Calculated properties

Crystal & Symmetry & System & Functional & Result \\
\hline
cubic antiperovskite Sr$_3$BiN & - & - & r2SCAN & phonon thermal conductivity κ$_{ph}$ in the direction where it is highest, from the Boltzmann equation with r2SCAN at 300 K 2.87 W m-1 K-1; κ$_L$/κ$_L$,bulk for a grain size of 50 nm (r2SCAN, 300 K) 77 % \\
GaAlP2 & P-4m2 & temperature: 300, grain: 2 & r2SCAN & phonon thermal conductivity κ$_{ph}$ in the direction where it is highest, from the Boltzmann equation with r2SCAN at 300 K 57.30 W m-1 K-1; isotope-pure κ$_{ph}$ at T = 300 K, averaged over directions (BTE, r2SCAN) 54.13 W m-1 K-1; proportion of heat-carrying phonon scattering due to four-phonon interactions in an r2SCAN BTE calculation at 300 K 5.7 %; phonon mean free path at 50% cumulative lattice thermal conductivity at 300 K (BTE, r2SCAN) 327.2 nm; aa component of the lattice thermal conductivity tensor at 300 K (BTE with r2SCAN force constants) 57.30 W m-1 K-1; component of the lattice thermal conductivity tensor along b at 300 K (DFT-r2SCAN, BTE) 57.30 W m-1 K-1 \\
NaCu3O2 & Ibam & - & r2SCAN & phonon thermal conductivity κ$_{ph}$ in the direction where it is highest, from the Boltzmann equation with r2SCAN at 300 K 5.40 W m-1 K-1 \\
B1 MgS & - & - & r2SCAN & phonon thermal conductivity κ$_{ph}$ in the direction where it is highest, from the Boltzmann equation with r2SCAN at 300 K 16.96 W m-1 K-1 \\
LiCuIn$_2$Te$_4$ & No. 82 & - & r2SCAN+rVV10 & phonon thermal conductivity κ$_{ph}$ in the direction where it is highest, from the Boltzmann equation with r2SCAN at 300 K 5.46 W m-1 K-1 \\
Zn$_4$Se$_3$S & No. 160 & - & r2SCAN+rVV10 & phonon thermal conductivity κ$_{ph}$ in the direction where it is highest, from the Boltzmann equation with r2SCAN at 300 K 16.67 W m-1 K-1 \\
rhombohedral Al$_4$C$_3$ & - & - & r2SCAN & phonon thermal conductivity κ$_{ph}$ in the direction where it is highest, from the Boltzmann equation with r2SCAN at 300 K 28.52 W m-1 K-1 \\
CaGeF6 & R-3 & - & r2SCAN & phonon thermal conductivity κ$_{ph}$ in the direction where it is highest, from the Boltzmann equation with r2SCAN at 300 K 2.01 W m-1 K-1 \\
Mg2GaAsN4 & Pmn21 & - & r2SCAN & phonon thermal conductivity κ$_{ph}$ in the direction where it is highest, from the Boltzmann equation with r2SCAN at 300 K 66.68 W m-1 K-1 \\
Ga$_4$GeAs$_2$Se & No. 121 & - & r2SCAN+rVV10 & phonon thermal conductivity κ$_{ph}$ in the direction where it is highest, from the Boltzmann equation with r2SCAN at 300 K 17.53 W m-1 K-1 \\
Cd$_2$B$_2$O$_5$ & No. 2 & - & r2SCAN & phonon thermal conductivity κ$_{ph}$ in the direction where it is highest, from the Boltzmann equation with r2SCAN at 300 K 3.06 W m-1 K-1 \\
Ca$_2$B$_2$O$_5$ & No. 14 & - & r2SCAN & phonon thermal conductivity κ$_{ph}$ in the direction where it is highest, from the Boltzmann equation with r2SCAN at 300 K 4.53 W m-1 K-1 \\
Na$_2$SO$_3$ & No. 147 & - & r2SCAN & phonon thermal conductivity κ$_{ph}$ in the direction where it is highest, from the Boltzmann equation with r2SCAN at 300 K 1.27 W m-1 K-1 \\
Mg2Si5N8 & Cc & - & r2SCAN & phonon thermal conductivity κ$_{ph}$ in the direction where it is highest, from the Boltzmann equation with r2SCAN at 300 K 11.72 W m-1 K-1 \\
Zn$_3$BeTe$_4$ & No. 121 & temperature: 300 & r2SCAN+rVV10 & phonon thermal conductivity κ$_{ph}$ in the direction where it is highest, from the Boltzmann equation with r2SCAN at 300 K 16.17 W m-1 K-1; isotope-pure κ$_{ph}$ at T = 300 K, averaged over directions (BTE, r2SCAN) 16.53 W m-1 K-1; proportion of heat-carrying phonon scattering due to four-phonon interactions in an r2SCAN BTE calculation at 300 K 14.2 %; phonon mean free path at 50% cumulative lattice thermal conductivity at 300 K (BTE, r2SCAN) 349.5 nm; aa component of the lattice thermal conductivity tensor at 300 K (BTE with r2SCAN force constants) 16.17 W m-1 K-1; component of the lattice thermal conductivity tensor along b at 300 K (DFT-r2SCAN, BTE) 16.17 W m-1 K-1 \\
Ga$_8$SbAs$_7$ & No. 216 & - & r2SCAN & phonon thermal conductivity κ$_{ph}$ in the direction where it is highest, from the Boltzmann equation with r2SCAN at 300 K 28.12 W m-1 K-1 \\